{"compound": "Sn5Sr3S12", "space_group": "Ia-3d", "method": "r2SCAN+rVV10", "Fermi-level DOS including spin-orbit effects [per eV per atom]": 0.20}
{"compound": "Ta4N5", "space_group": "I4/m", "method": "r2SCAN", "Fermi-level DOS including spin-orbit effects [per eV per atom]": 0.16, "cohesive energy per atom with spin-orbit coupling (SOC) [eV per atom]": 7.26}
{"compound": "6H-perovskite Ir2YBa3O9", "method": "r2SCAN", "Fermi-level DOS including spin-orbit effects [per eV per atom]": 0.36}
{"compound": "Sn2AgTe4", "space_group": "R-3m", "method": "r2SCAN+rVV10", "Fermi-level DOS including spin-orbit effects [per eV per atom]": 0.35}
{"compound": "AuPt", "space_group": "P-3m1", "method": "r2SCAN", "Fermi-level DOS including spin-orbit effects [per eV per atom]": 0.66}
{"compound": "Ni2BiTe2", "space_group": "R-3m", "method": "r2SCAN+rVV10", "Fermi-level DOS including spin-orbit effects [per eV per atom]": 0.72}
{"compound": "Sn2SeS", "space_group": "R3m", "method": "r2SCAN+rVV10", "Fermi-level DOS including spin-orbit effects [per eV per atom]": 0.04}
{"compound": "D019 Ir3Mo", "method": "r2SCAN", "Fermi-level DOS including spin-orbit effects [per eV per atom]": 0.53}